Simulation summary

compound  symmetry  method  result
Ba₂AgIrO₆  Fm3̄m, no. 225  r2SCAN meta-GGA  Vzz at the Ag nucleus 0.00 ×10²¹ V/m²; Vzz at the Ba nucleus 0.00 ×10²¹ V/m²; Vzz at the Ir nucleus 0.00 ×10²¹ V/m²; Vzz at the O nucleus 10.9 ×10²¹ V/m²; η of the EFG at O 0.00; magnitude of e²qQ/h at the O site 6.74 MHz
U2OsC2  I4/mmm  r2SCAN meta-GGA  N_6d(EF) of U in states/(eV·U atom) 0.19; N_5f(EF) of U in states/(eV·U atom) 0.63; N_5d(EF) of Os in states/(eV·Os atom) 0.17; N_2p(EF) of C in states/(eV·C atom) 0.044